Simulation summary

* KAuI₂ (potassium diiodoaurate(I)) in C2/m, on the lattice of TlAuI2: B1WC calculated band-gap energy 3.4 eV
* ordered Mg₀.₅Cd₀.₅O in R3m: r2SCAN conduction-band effective mass 0.24 mₑ
* La₃In₂Ge in P-3m1: HSE06 calculated band-gap energy 0.0 eV
* CaAgAs in P6₃mc: r2SCANh calculated band-gap energy 0.7 eV
* Cs₂MgH₄ in I4/mmm, -2.4% biaxial strain in the (100) plane: PBEsol (remark: without LO-TO splitting) maximum zone-center phonon frequency (no LO-TO splitting) 1077 1/cm
* MnS₂ (manganese disulphide) in R-3m: PBEsol+DMFT maximum long-time d-shell magnetic moment in the paramagnetic phase 2.958 μ_B, maximum instantaneous local moment of a d shell 3.222 μ_B
* alpha-calcium difluoride, -2.25% uniaxial strain along [111]: evGW0@r2SCAN calculated band-gap energy 11.3 eV; vs experimental value: unstrained CaF2 (fluorite, Fm-3m): band gap = 12.0 eV
* ordered Ga₀.₇₅Al₀.₂₅P₀.₅Sb₀.₅ in Cmm2, +4.5% uniaxial strain along [001]: rVV10+SOC (remark: without LO-TO splitting) maximum zone-center phonon frequency (no LO-TO splitting) 356 1/cm
* ordered TiSi₀.₅Ge₁.₅ in Cm: r2SCAN average DOS within approximately ±0.2 eV of the Fermi level 0.499 states/eV per atom, unscreened plasma energy averaged over polarisation directions 5.996 eV, mean ρ_0 × λ over crystal directions 9.687 10⁻¹⁶ Ω m²
* Ti₈CN in Fm-3m: PBEsol (remark: without LO-TO splitting) maximum zone-center phonon frequency (no LO-TO splitting) 630 1/cm
* CdScSe₂ in P4/mmm: PBEsol (remark: without LO-TO splitting) maximum zone-center phonon frequency (no LO-TO splitting) 196 1/cm
* Ti2Ag in I4/mmm: AM05 average DOS within approximately ±0.2 eV of the Fermi level 0.756 states/eV per atom, average band velocity magnitude at E_F 3.143 10⁵ m/s
* ordered ZrSi₀.₅Ge₀.₅O₄ in I-4m2: LAK (remark: doubtful: it includes the strain energy of another functional's geometry) ΔH_mix relative to ZrSiO₄ (I41/amd) and ZrGeO₄ (I41/amd) 7.136 meV/atom
* Xe (xenon) in P6₃/mmc, at 3 GPa: r2SCAN+D3(BJ) average volume per atom 44 Å³/atom
* KRbF4 in Cmmm: PBEsol (remark: doubtful: the average over energy may be far from the value at the Fermi level itself, and can even change the other way) average DOS within approximately ±0.4 eV of the Fermi level 0.880 states/eV per atom
* WTa₂Pt in P4/mmm, on the lattice of WMo2Pt: PET-OMAD-S (machine-learned potential) VRH shear modulus G 59.45 GPa, VRH-averaged elastic modulus E 169.5 GPa, elastic constant C11 391.9 GPa, elastic constant C12 384.2 GPa, elastic constant C13 361.4 GPa, elastic constant C33 420.5 GPa